Calculated properties

When the band of the skeletal bend at Zr bonded to three N and two O (mixed with the torsion of CH3 bonded to N; skeletal bend at N bonded to two C and Zr; one mode per cell) at the reacting site after the step Hf-O-H* + Zr(NMe2)4 → Hf-O-Zr(NMe2)3* + HNMe2 (earlier: HfCl4 binds at O-H and loses Cl as HCl, then H2O replaces the grafted group's Cl with OH, releasing HCl (three times)) on α-cristobalite SiO2(101) surface with 4.9 single silanol groups per nm² (in-plane cell area of 1.6 nm²) is calculated with r2SCAN+rVV10 (remark: such values missed their lab check in r2SCAN+rVV10; the product may have lower forms; less sure, as it couples to atoms that were held), the harm. freq. is 318 cm⁻¹ and the harmonic frequency with H replaced by D is 276 cm⁻¹.